crystal  space group  case  functional  computed smallest direct gap [eV]
SnIn₂SrO₆  R3̄, #148  (0001)-plane biaxial strain: +1%  r²SCANh  3.705